Simulation summary

Formula & Symmetry & Case & Functional & avg. transverse strain ε$_T$ [%] \\
\hline
tetragonal PbZnO$_2$ & P4mm, #99 & under uniaxial strain of -1.2% in the [110] direction & rev-vdW-DF2 & 0.612 \\